First-principles data

Zr4CN3 in C2/m, #12 / r²SCAN / DOS within ~0.4 eV of E_F: 0.279 states/eV per atom
Hf2PdAl3 in R-3m / PBEsol / DOS within ~0.4 eV of E_F: 0.793 states/eV per atom